Simulation summary

When monoclinic La6PtSe5 (C2/m) is calculated with r²SCAN+SOC, the average DOS within approximately ±0.4 eV of the Fermi level is 0.592 states/eV per atom.
We ran DFT-HSE06 on cubic La3AlO (Pm-3m) and found that its average DOS within approximately ±0.4 eV of the Fermi level is 0.495 states/eV per atom.
We ran r²SCAN+rVV10 on Zr-site Sb (Sb_Zr) in 1T-ZrTe2 (1 out of 9) and found that its average DOS within approximately ±0.4 eV of the Fermi level is 0.262 states/eV per atom.
When the (100) surface of Rb2PBr5 (I4mm) (19.3 Å film) is calculated with WC (remark: doubtful: it includes the strain energy of another functional's geometry), the surface energy γ is 0.12 J m⁻².
We ran DFT-r2SCAN on a neutral Ni vacancy (V_Ni) in monoclinic La2Ni (C2/m) (30-atom host supercell) and found that its average DOS within approximately ±0.4 eV of the Fermi level is 1.145 states/eV per atom.
We ran DFT-HSE06 on tetragonal Sc4NbCo5 (101) (P4/mmm) (12.1 Å thick film) and found that its magnetic moment is 0.37 μB/atom.
When Sn-site Au (Au_Sn) in ilmenite-type CdSnO3 (1 out of 8) is calculated with mBEEF, the net μ_spin per cell is 1 μ_B and the largest single-site spin moment (m_max) is 0.342 μ_B.
We ran mBEEF on cubic HfFePtAl (110) (F-43m) (4.4 Å thick film) (remark: doubtful) and found that its spin polarization near the Fermi level is -19.28 %.
When orthorhombic ordered Ba0.5Ca0.5O (010) (Pnma) (5.5 Å thick film) is calculated with HSEsol, the ionisation energy is 3.38 eV.
We ran DFT-HSE06 on a neutral Se vacancy (site 1 of 7) in TaW3SSe7 (Pm) (24-atom cell) and found that its average DOS within approximately ±0.4 eV of the Fermi level is 0.243 states/eV per atom.
We ran r²SCAN+D3(BJ) on S-site As (As_S) (next to 6 Mg) in tetragonal Mg6CdZnS8 (P4/mmm) (1 out of 16) and found that its ΔE_sub is 3.63 eV.
When orthorhombic Fe6Co3Pt4Ni3 (Cmmm) is calculated with mBEEF, the average DOS within approximately ±0.4 eV of the Fermi level is 0.611 states/eV per atom, the spin polarization near the Fermi level is -59.75 % and the largest single-site spin moment (m_max) is 3.169 μ_B.